Crystal & Space group & System & Method & Result \\
\hline
4H-silicon carbide & P6_3mc & nearest-neighbor Ti_Si–Cl_C pair, 4H polytype, charge +2, spin 1/2, on the quasi-cubic site of C and the quasi-cubic site of Si, about Cs symmetry, nucleus: Cl with 3 Si at 2.28 to 2.31 Å and 1 Ti at 2.42 Å, part of the defect, 2.42 Å from the atom with the most spin & hybrid DFT (HSE06) & ³⁵Cl quadrupole coupling constant 7.10 MHz; nuclear quadrupole coupling asymmetry η 0.31; spin-up minus spin-down electron count in the atom's Voronoi cell 0.027 electrons; s-projected spin magnetization within the atom's PAW sphere -0.001 electrons; p contribution to the site's PAW-sphere spin magnetisation -0.007 electrons; d-orbital spin population in the atom's PAW sphere 0.010 electrons \\
m-zirconium dioxide & - & nearest-neighbor Sc_Zr–Cl_O pair, charge -1, spin 1/2, on the O site with 3 Zr at a mean 2.09 Å, about C1 symmetry, nucleus: Cl with 1 Sc at 2.40 Å, 2 Zr at 2.44 to 2.56 Å and 3 O at 2.69 to 2.74 Å, part of the defect, 2.44 Å from the atom with the most spin & DD-PBE0 on HSE06 geometries & ³⁵Cl quadrupole coupling constant 9.58 MHz; spin-up minus spin-down electron count in the atom's Voronoi cell 0.013 electrons \\